Simulation summary

Pt₂La₂SbP (P3m1, #156), neutral Sb on the P site, calculated in a cell of 24 atoms
functional: DFT-LDA
density of states within about 0.4 eV of the Fermi energy: 0.406 states/eV per atom

ilmenite MnCoO₃, neutral Li at an interstitial site, calculated in a cell of 40 atoms
functional: DFT (PBEsol)
density of states within about 0.4 eV of the Fermi energy: 0.506 states/eV per atom
spin polarization near E_F: 77.40 %
total magnetic moment per cell: 1 μ_B
largest on-site spin moment: 2.365 μ_B

Al₆Ni₃Co₂Ru (I4mm, #107), neutral Co on the Ni site (site 3 of 3), calculated in a cell of 24 atoms
functional: r2SCAN meta-GGA
density of states within about 0.4 eV of the Fermi energy: 0.292 states/eV per atom
spin polarization near E_F: 23.49 %
total magnetic moment per cell: 4.416 μ_B
largest on-site spin moment: 1.072 μ_B

IrV₃Zr₂ (P6₃/mmc, #194), neutral vanadium on the Ir site, calculated in a cell of 36 atoms
functional: HSE06 hybrid DFT
density of states within about 0.4 eV of the Fermi energy: 0.755 states/eV per atom

Hf₃Te (P1, #1), neutral vacancy on the Hf sublattice (next to 10 Hf and 3 Te), calculated in a cell of 32 atoms
functional: DFT (PBEsol)
density of states within about 0.4 eV of the Fermi energy: 0.737 states/eV per atom

La2YGaN (P4/mmm)
functional: LAK
density of states within about 0.4 eV of the Fermi energy: 0.451 states/eV per atom

NiSrGe₂ (R-3m, #166), neutral vacancy on the Sr sublattice, calculated in a cell of 32 atoms
functional: DFT (PBEsol)
density of states within about 0.4 eV of the Fermi energy: 0.433 states/eV per atom

B2 RuAl (Pm-3m), Sb substituting for Ru, 1 in 16
functional: r2SCAN+rVV10
density of states within about 0.4 eV of the Fermi energy: 0.561 states/eV per atom

PbRh₈Ge₅Si₂ (P1, #1), closely spaced impurity pair
functional: HSE06 hybrid DFT
density of states within about 0.4 eV of the Fermi energy: 0.280 states/eV per atom

Al₈C₃N₄ (R-3m, #166)
functional: vdW-DF-cx
density of states within about 0.4 eV of the Fermi energy: 0.092 states/eV per atom

Al₃CuLa (Fmm2, #42)
functional: r2SCAN+D3(BJ)-ATM+SOC
density of states within about 0.4 eV of the Fermi energy: 0.275 states/eV per atom

Bi₃Sn₂Au₆Sb (Amm2, #38)
functional: HSE06 hybrid DFT
density of states within about 0.4 eV of the Fermi energy: 0.356 states/eV per atom
excess enthalpy over a mechanical mixture of I4/mmm Au₃SnSb₂ and I4/mmm Au₃SnBi₂: 0.862 meV per atom

PdPt₆Ca₃B₂ (C2/m, #12), neutral vacancy on the Pt sublattice (12-fold site), calculated in a cell of 36 atoms
functional: r2SCAN+SOC
density of states within about 0.4 eV of the Fermi energy: 0.270 states/eV per atom

B11 AuTi (P4/nmm, #129)
functional: r2SCAN+SOC
density of states within about 0.4 eV of the Fermi energy: 0.537 states/eV per atom

Sn₂Zn₂Eu (P4/nmm, #129), neutral Eu on the Zn site (5-fold site), calculated in a cell of 30 atoms
functional: r2SCAN meta-GGA
density of states within about 0.4 eV of the Fermi energy: 0.749 states/eV per atom
spin polarization near E_F: 68.70 %
total magnetic moment per cell: 48.64 μ_B
largest on-site spin moment: 6.977 μ_B

Al₃CuRh₄ (Pmmm, #47), Ni incorporated on the Cu sublattice, site fraction 1/4
functional: r2SCAN meta-GGA
density of states within about 0.4 eV of the Fermi energy: 0.428 states/eV per atom